Formula & System & Method & Remark & Result \\
\hline
I4/mmm In(101) on P3121 BaZnO2(10-10) & - & r²SCAN+rVV10 with HSE06 band edges & this method failed a lab check: a barrier's change between two metals on one substrate & n-type barrier height 1.21 eV; p-type barrier height 2.77 eV \\
Ta in the Ag matrix & - & r2SCAN & - & stacking-fault energy slope 0.655 mJ/m² per at.%; stacking fault energy of the pure metal 18.212 mJ/m²; excess volume per solute atom 0.152 Å³ \\
V3Pd/SiGe (110) & - & r2SCAN & - & interfacial energy σ 0.29 J/m^2 \\
F-43m GaP(110) on F-43m SiGe(110) & - & HSE06 & not checked against measurements & valence band offset E_v(film) − E_v(substrate) -0.84 eV; conduction band offset E_c(film) − E_c(substrate) 0.36 eV \\
P in place of Ge or Si at the interface of Si0.5Ge0.5 on Si(110) & 1.19×10¹⁴ per cm² & r2SCAN & the alloy is an ordered stand-in & energy on the substitutional site in the interior of Si relative to the main interface site 0.00 eV; relative energy when substituting for Si in the 5th Si atomic layer (main interface site = 0) 0.00 eV; site energy when replacing a host atom in the third silicon atomic layer, with the main interface site taken as zero 0.01 eV; E_rel (substitutional, Si atomic layer 2, main interface site = 0) 0.00 eV; site energy w.r.t. the main interface site (substitutional, 1st Si atomic layer) 0.01 eV; energy at the Ge site in bulk Si0.5Ge0.5 relative to the main interface site 0.03 eV \\
GaPSb (Sb fraction 0.1875)/AlGaAs (Al fraction 0.0625) heterojunction grown on GaAs(001) & - & HSE06 + spin-orbit coupling & - & conduction band offset E_c(second layer) − E_c(first layer) -0.135 eV; valence band offset E_v(first layer) − E_v(second layer) 0.046 eV; theoretical E_g(first layer) 1.463 eV; theoretical E_g(second layer) 1.373 eV \\
ZrNi2Ga/germanium (111) & - & r2SCAN & - & interfacial energy σ -0.61 J/m^2 \\
substitutional Se on the Si site at the TiSi(010)/Si(110) interface & 1.59×10¹⁴ per cm² & HSE06 & the contact is strongly strained; an idealized interface; the same calculation in r2SCAN failed its lab check & energy on the substitutional site in the interior of Si relative to the main interface site 2.55 eV; site energy when replacing a host atom in the third silicon atomic layer, with the main interface site taken as zero 1.81 eV; site energy w.r.t. the main interface site (substitutional, 1st Si atomic layer) 0.00 eV; energy at the Si site in bulk TiSi relative to the main interface site 1.84 eV \\